First-principles data

crystal  symmetry  system  theory  remark  formation energy from the elements [eV/atom]
Sc4AlInN6  Pmmm  1 + 1 superlattice  PET-OMAD-S (machine-learned potential)  -  -1.51
BaSrZnMoO6  R-3m  2 + 2 superlattice  DFT-PBEsol  doubtful: it includes the strain energy of another functional's geometry  -2.42
TiSe2  -  sheet  r²SCAN+D3(BJ)  -  -1.21
KLaTi₂O₆  Pmm2  -  DFT-PBE  doubtful: it includes the strain energy of another functional's geometry  -3.02
Mn₂Cd₂AsPI₂  P3m1  1 + 1 superlattice  DFT-PBEsol  doubtful: it includes the strain energy of another functional's geometry  -0.08
ordered In₀.₅Ga₀.₅Sb  P3m1  3 + 3 superlattice  PBEsol+D3(BJ)  doubtful: it includes the strain energy of another functional's geometry  0.00
MoWB8  Pmmn  2 + 2 superlattice  DFT-PBEsol  -  -0.19
Fe₂Co₃Pt₃  P4̄m2  -  DFT-PBE  -  -0.13
Sc₂InGaAl₂N₆  P4mm  2 + 2 superlattice  DFT-PBE  doubtful: it includes the strain energy of another functional's geometry  -0.86
Mo2AsPO  P2/m  1 + 1 superlattice  DFT-PBEsol  -  -0.55
NbWMo₂C₂Si₂  P3m1  2 + 2 superlattice  DFT-PBEsol  -  -0.19
Co2Pd2BiSbAs2  Pmm2  1 + 1 superlattice  WC  doubtful: it includes the strain energy of another functional's geometry  -0.16